Computed values

SrFeGa4 [Pmma], Si substituting for Ga (4-fold site), 1 in 16 by DFT-HSE06 → density of states within about 0.4 eV of the Fermi level 0.283 states/eV per atom, spin polarisation near the Fermi level -13.38 %, largest spin moment on one atom 2.578 μB
trigonal intermetallic Sc3URe8 [P3m1], Re(Sc)^{×} center (next to 12 Re, 1 Sc and 3 U), 36-atom simulation cell by DFT-r2SCAN → density of states within about 0.4 eV of the Fermi level 0.864 states/eV per atom, spin polarisation near the Fermi level 6.20 %, net spin moment of the cell 5.189 μB, largest spin moment on one atom 1.648 μB
cubic intermetallic CrRh3 [Pm-3m] by DFT-HSE06 → density of states within about 0.4 eV of the Fermi level 0.759 states/eV per atom, spin polarisation near the Fermi level 18.53 %, largest spin moment on one atom 3.361 μB
tetragonal intermetallic SrMg5 [P4/mmm], V(Sr)^{×} center, 54-atom simulation cell by DFT-HSE06 → density of states within about 0.4 eV of the Fermi level 0.430 states/eV per atom
IrRh [P4/mmm], neutral B interstitial, 32-atom cell by OFR2 → density of states within about 0.4 eV of the Fermi level 1.155 states/eV per atom
tetragonal intermetallic ZrTi2Mo [P4/mmm], vanadium-for-Ti substitution, site fraction 1/16 by DFT-r2SCAN → density of states within about 0.4 eV of the Fermi level 1.337 states/eV per atom
tetragonal intermetallic Mg2In9Sn [P4/mmm], Cu(Mg) center, site fraction 1/4 by DFT (LDA) → density of states within about 0.4 eV of the Fermi level 0.429 states/eV per atom
cubic ZrFeF6 by DFT-r2SCAN → density of states within about 0.4 eV of the Fermi level 0.502 states/eV per atom, spin polarisation near the Fermi level -100 %, largest spin moment on one atom 3.656 μB
tetragonal Pd2CoNiGe2 (palladium cobalt nickel germanide) [P-4m2] by MS-PBEl → density of states within about 0.4 eV of the Fermi level 0.452 states/eV per atom
monoclinic intermetallic Sr2Ga2Al [C2/m] by vdW-DF-C09 → density of states within about 0.4 eV of the Fermi level 0.515 states/eV per atom
tetragonal intermetallic Ti3Cu4In [P4/mmm] by DFT-PBEsol → density of states within about 0.4 eV of the Fermi level 0.875 states/eV per atom, spin polarisation near the Fermi level 5.98 %, largest spin moment on one atom 0.686 μB
tetragonal intermetallic Sc4TiIr5 [P4/mmm] by OFR2 → density of states within about 0.4 eV of the Fermi level 0.446 states/eV per atom
hexagonal intermetallic Hf6CoIn2 [P-62m] by DFT-r2SCAN → density of states within about 0.4 eV of the Fermi level 0.923 states/eV per atom
PtCu3 [Pm-3m], Re substituting for Pt, 1 in 8 by DFT-PBEsol → density of states within about 0.4 eV of the Fermi level 0.556 states/eV per atom
monoclinic Ca3Pt2Ge3 (calcium platinum germanide) [P21/m], Pt(i)^{×} center, 32-atom simulation cell by r2SCAN+SOC → density of states within about 0.4 eV of the Fermi level 0.447 states/eV per atom
orthorhombic Co3Ni3Si4 (cobalt nickel silicide) [Pmm2] by DFT-PBEsol → density of states within about 0.4 eV of the Fermi level 0.738 states/eV per atom, spin polarisation near the Fermi level -16.91 %, largest spin moment on one atom 0.590 μB
cubic CoNiAs (cobalt nickel arsenide) [F-43m] by DFT-r2SCAN → density of states within about 0.4 eV of the Fermi level 0.699 states/eV per atom
tetragonal intermetallic Sr2Pt3NiAl4 [P-4m2] by DFT (LDA) → density of states within about 0.4 eV of the Fermi level 0.531 states/eV per atom
Heusler Co2MnSi, As(Si) center, site fraction 1/8 by MVS → density of states within about 0.4 eV of the Fermi level 0.429 states/eV per atom, spin polarisation near the Fermi level 19.13 %, net spin moment of the cell 41.31 μB, largest spin moment on one atom 3.307 μB
orthorhombic Ge3C2 [Imm2] by MS2 → density of states within about 0.4 eV of the Fermi level 0.061 states/eV per atom
rhombohedral Ti4CrN5 (titanium chromium nitride) [R-3m] by r2SCAN+rVV10 → density of states within about 0.4 eV of the Fermi level 0.383 states/eV per atom, spin polarisation near the Fermi level -6.64 %, largest spin moment on one atom 2.615 μB
hexagonal SnNb4C2S [P-6m2], V(Sn)^{×} center, 32-atom simulation cell by HSEsol → density of states within about 0.4 eV of the Fermi level 0.356 states/eV per atom
tetragonal NbCs2ClI5 [I4mm], Br(Cl) center, site fraction 1/4 by HISS → density of states within about 0.4 eV of the Fermi level 0.286 states/eV per atom
monoclinic Bi3Te2Se2 [C2/m], Br(Se) center, 16.7% Br-doped by MS-B86bl → density of states within about 0.4 eV of the Fermi level 0.399 states/eV per atom